DFT results

Formula & Symmetry & Method & Remark & Result \\
\hline
BaB$_{5}$O$_{7}$F$_{3}$ & Cmc2$_{1}$, No. 36 & DFT-r2SCAN & - & VB1–VB2 splitting 0.00 eV \\
Fe$_{2}$CoCuN & P4/mmm, No. 123 & DFT-r2SCAN & - & interband ε$_{2}$ at 3 eV 13; interband ε$_{2}$ at 5 eV 8.5 \\
Sc$_{3}$HfIr$_{12}$ & P4/mmm, No. 123 & DFT-r2SCAN & - & calculated energy band gap 0.00 eV \\
Ta$_{2}$VFe & P4/mmm, No. 123 & DFT-r2SCAN & - & volume scaling exponent of the magnetic moment 5.87; bulk modulus −V(∂P/∂V) 182 GPa \\
SrBiO(AsO$_{4}$) & P-1, No. 2 & DFT-r2SCAN & - & As 4p electron count per atom (filled states) 1.2; DOS-weighted average of E − E$_{VBM}$ over occupied As 4p states -4.78 eV; O 2p electron count per atom (filled states) 5.0; DOS-weighted average of E − E$_{VBM}$ over occupied O 2p states -2.38 eV \\
Sc$_{6}$GaAs$_{2}$ & P-62m, No. 189 & DFT-r2SCAN & - & d$_{NN}$(Sc–Ga) 2.72 Å; d$_{NN}$(Sc–As) 2.78 Å \\
Ti$_{2}$Mn$_{2}$CoRhSi$_{2}$ & P-4m2, No. 115 & DFT-r2SCAN & - & principal component of the electric field gradient at the titanium site 0.68 ×10²¹ V/m²; EFG asymmetry parameter η at the Ti site 0.89; magnitude of e²qQ/h at the Ti site 4.05 MHz; maximum titanium nuclear quadrupole resonance (NQR) frequency 0.795 MHz; principal component of the electric field gradient at the cobalt site -0.58 ×10²¹ V/m²; EFG asymmetry parameter η at the Co site 0.00 \\
Y$_{2}$ZnGa & Fm-3m, No. 225 & DFT-r2SCAN & metallic, and in good metals electrons carry most of the heat & K/μ 1.56; longitudinal wave speed c$_{L}$ 4.73 km s⁻¹; transverse acoustic velocity 2.78 km s⁻¹; mean acoustic wave velocity 3.08 km s⁻¹; θ$_{D}$ 324 K; minimum lattice thermal conductivity 0.72 W m⁻¹ K⁻¹ \\